- Al4 Co1 Rh1 Ru2 in R3m, Cu on the Ru site (Cu_Ru) (8-fold site), substitution level 1/8: AM05 (remark: doubtful: it includes the strain energy of another functional's geometry) substitution energy E_sub 0.34 eV
- Au1 Ba1 Si1 Zn2 in I4mm, Al on the Zn site (Al_Zn), substitution level 1/10: r²SCAN+SOC mean density of states in a window of roughly ±0.4 eV centred on EF 0.358 states/eV per atom
- Ba7Al13 in P-3m1, In substituting for Al (11-fold site), 1 in 26: r²SCAN lattice constant a 6.065 Å, unit cell dimension c 17.27 Å, avg. dopant–NN distance (11 neighbors) 3.255 Å, relative change in volume per atom 0.727 %
- Co1 Si1 Zr1 in P2_1/m: LDA mean density of states in a window of roughly ±0.4 eV centred on EF 0.714 states/eV per atom
- Al2 Mg1 Se4 in I-4: LDA theoretical largest gap near EF 2.439 eV, theoretical highest occupied to lowest unoccupied eigenvalue gap 2.439 eV
- CoSbS in P21/c: PBEsol formation energy per atom -0.46 eV atom⁻¹
- As1 Cl1 Se1, neutral Cl vacancy (V_Cl) in a sheet, pure-element reservoirs, 36-atom supercell: LDA (remark: doubtful: it includes the strain energy of another functional's geometry) ΔEf 2.28 eV
- Ni2 Sn1 Zr2 in P4_2/mnm, neutral Ni vacancy (V_Ni), 40-atom supercell: r²SCAN mean density of states in a window of roughly ±0.4 eV centred on EF 0.529 states/eV per atom